crystal	case	method	remark	result
amorphous In-Ga-Zn oxide (In:Ga:Zn = 1:4:1)	Ga atom (neighbours O at 1.77, 1.87 and 1.90 Å; H at 1.74 Å; nearest metal Ga at 3.15 Å; 1.74 Å from the defect) at an O vacancy holding one H (charge +1; as H on metal; the missing O was bonded to 1 In and 2 Ga; nearest metals Ga at 1.8 Å, Ga at 1.9 Å, In at 2.4 Å, Ga at 3.2 Å and Ga at 3.5 Å)	LAK on r2SCAN geometries	such values missed their lab check; a learned potential made the glass	C_Q(⁷¹Ga) -24.9 MHz; electric field gradient asymmetry parameter 0.78
amorphous InGaZnO4	Ga atom (bonded to 5 O; to 4 O without the defect; 2.59 Å from the defect) at interstitial H (charge +1; as a hydroxyl; nearest metals Zn at 2.6 Å, In at 2.6 Å, Ga at 2.6 Å, In at 2.7 Å and Zn at 2.8 Å)	LAK on r2SCAN geometries	such values missed their lab check; a learned potential made the glass; includes a lasting rearrangement of the glass	C_Q(⁷¹Ga) -15.4 MHz
amorphous In-Ga-Zn oxide (In:Ga:Zn = 1:3:2)	Ga atom (bonded to 4 O; 3.71 Å from the defect) at interstitial H (charge +1; as a hydroxyl; nearest metals Ga at 2.4 Å, Zn at 2.6 Å, In at 3.0 Å, Ga at 3.1 Å and Zn at 3.3 Å)	LAK on r2SCAN geometries	such values missed their lab check; a learned potential made the glass	C_Q(⁷¹Ga) -15.4 MHz
amorphous In-Ga-Zn oxide (In:Ga:Zn = 3:2:1)	Ga atom (bonded to 4 O; 3.27 Å from the defect) at interstitial H (charge -1; as H on metal; nearest metals In at 1.8 Å, In at 1.9 Å, Zn at 3.0 Å, In at 3.2 Å and Ga at 3.2 Å)	DFT (r2SCAN)	such values missed their lab check; a learned potential made the glass; usually not the lowest form at this charge; includes a lasting rearrangement of the glass	C_Q(⁷¹Ga) 21.3 MHz; electric field gradient asymmetry parameter 0.23
a-InGaO (In:Ga = 1:5)	Ga atom (neighbours O at 1.87, 1.87 and 1.91 Å; H at 1.62 Å; nearest metal Ga at 2.98 Å; 1.62 Å from the defect) at an O vacancy holding one H (charge -1; as H on metal; the missing O was bonded to 3 Ga; nearest metals Ga at 1.8 Å, Ga at 1.8 Å, Ga at 2.6 Å, Ga at 3.4 Å and Ga at 3.5 Å)	DFT (r2SCAN)	such values missed their lab check; a learned potential made the glass; metals trap two of the electrons, and in HSE06 such forms are almost never as stable as charge +1; includes a lasting rearrangement of the glass	C_Q(⁷¹Ga) 9.5 MHz; electric field gradient asymmetry parameter 0.77
In-Ga-Zn oxide (amorphous, 2:3:1 metal atomic ratio)	Ga atom (bonded to 4 O; 3.46 Å from the defect) at an O vacancy (charge +2; the missing O was bonded to 2 In, 1 Ga and 1 Zn; nearest metals In at 2.3 Å, In at 2.6 Å, Zn at 2.7 Å, Ga at 2.7 Å and In at 3.4 Å)	HSE06 on r2SCAN geometries	such values missed their lab check; a learned potential made the glass	C_Q(⁷¹Ga) 13.1 MHz
amorphous Ga2O3	Ga atom (neighbours O at 1.82, 1.97, 2.06 and 2.09 Å; H at 1.57 Å; nearest metal Ga at 3.12 Å; 1.57 Å from the defect) at an O vacancy holding one H (charge -1; as H on metal; the missing O was bonded to 3 Ga; nearest metals Ga at 1.4 Å, Ga at 1.7 Å, Ga at 2.1 Å, Ga at 3.1 Å and Ga at 3.5 Å)	DFT (r2SCAN)	such values missed their lab check; a learned potential made the glass; metals trap two of the electrons	C_Q(⁷¹Ga) -47.2 MHz; electric field gradient asymmetry parameter 0.21
a-GaZnO (Ga:Zn = 2:1)	Ga atom (bonded to 5 O at 1.84 to 2.00 Å), defect-free, quenched sample 4	DFT (r2SCAN)	such values missed their lab check; a learned potential made the glass	C_Q(⁷¹Ga) 4.9 MHz; electric field gradient asymmetry parameter 0.79
a-InGaO (In:Ga = 3:1)	Ga atom (with a share of the trapped electrons; neighbours O at 1.86, 1.91 and 2.00 Å; nearest metal In at 2.85 Å; 3.43 Å from the defect) at an O vacancy holding one H (charge -1; as H on metal; the missing O was bonded to 2 In and 2 Ga; nearest metals Ga at 1.8 Å, In at 2.3 Å, In at 2.6 Å, Ga at 3.4 Å and Ga at 3.5 Å)	HSE06 on r2SCAN geometries	such values missed their lab check; a learned potential made the glass; the structure isn't a minimum in HSE06; it may ionize in a larger cell; metals trap two of the electrons, and in HSE06 such forms are almost never as stable as charge +1; includes a lasting rearrangement of the glass; the sign means little, as η is near 1	C_Q(⁷¹Ga) 16.4 MHz; electric field gradient asymmetry parameter 0.95
a-GaZnO (Ga:Zn = 5:1)	Ga atom (bonded to 5 O; 3.24 Å from the defect) at an O vacancy with one H 3.9 Å away (charge +1; as H on metal; the missing O was bonded to 3 Ga; the metals nearest to the vacant site are Ga at 1.8 Å, Ga at 2.1 Å, Ga at 2.4 Å, Ga at 2.9 Å and Ga at 3.2 Å)	LAK on r2SCAN geometries	such values missed their lab check; a learned potential made the glass	C_Q(⁷¹Ga) -14.7 MHz
a-GaZnO (Ga:Zn = 1:1)	Ga atom (bonded to 4 O at 1.82 to 1.89 Å), defect-free, quenched sample 5	DFT (r2SCAN)	such values missed their lab check; a learned potential made the glass	C_Q(⁷¹Ga) 14.4 MHz; electric field gradient asymmetry parameter 0.64
a-InGaO (In:Ga = 2:1)	Ga atom (bonded to 4 O at 1.83 to 1.94 Å), defect-free, quenched sample 7	HSE06 on r2SCAN geometries	such values missed their lab check; a learned potential made the glass	C_Q(⁷¹Ga) 30.3 MHz